Computed values

We ran HSE06 on beryllium replacing silicon complexed with titanium replacing silicon (BeSi–TiSi) in 4H-CSi (4H polytype, charge 0, spin 1, on the hexagonal site of Si and the quasi-cubic site of Si, about Cs symmetry, nucleus: C with 1 Be at 1.79 Å, 2 Si at 1.85 Å and 1 Ti at 2.01 Å, 3.03 Å from the atom with the most spin) and found that its ¹³C isotropic hyperfine parameter a<sub>iso</sub> is 20.7 MHz, its ¹³C anisotropic hyperfine parameter b (A∥ = a + 2b) is 13.4 MHz, its spin-up minus spin-down electron count in the atom's Voronoi cell is 0.300 electrons, its PAW-sphere s spin population of the atom is 0.011 electrons and its atomic p spin population ρ<sub>p</sub> (PAW sphere) is 0.167 electrons.